First-principles data

hybrid DFT (HSE06) predicts that the Cu$_4$Pd$_4$Pt(110) surface (I4/mmm, no. 139) (11.4 Å film) has a computed band gap of 0.00 eV.
HSE03 gives the AgHfSc(001) surface (Pnma, no. 62) (6.0 Å film) (remark: doubtful: it includes the strain energy of another functional's geometry) a surface energy per unit area of 2.18 J m-2.
hybrid DFT (HSE06) predicts that Au substituting for Pd (site 1 of 2) in D022 VPd3 (I4/mmm) (1 in 24) (remark: doubtful) has a net spin magnetic moment per cell of 9.043 μB.
hybrid DFT (HSE06) predicts that the AgO$_8$P$_3$(110) surface (C2/m, no. 12) (4.1 Å film) has a computed band gap of 5.09 eV.
DFT (r2SCAN) gives As$_2$Be$_3$Cd$_{12}$Se$_{13}$ (I$\bar{4}$, no. 82) (far pair) an a of 9.296 Å, a unit-cell parameter c of 18.03 Å and a minimum distance between the two arsenic atoms of 6.136 Å.
hybrid DFT (HSE06) predicts that a (100) film of Al$_2$CaZn$_2$ (about 8 Å thick, with Si for the outermost Al) (remark: doubtful) has a density of states N(E) averaged over approximately E$_F$ ± 0.2 eV of 0.276 states/eV per atom.
DFT (r2SCAN) predicts that the BKS$_2$(10$\bar{1}$1) surface (R$\bar{3}$c, no. 167) (10.7 Å film) has an electron affinity χ of 2.54 eV.
r²SCAN+rVV10 gives Cr$_2$NbS$_4$Se$_2$ (Cm, no. 8) a volume per atom of 19.6 Å³ per atom.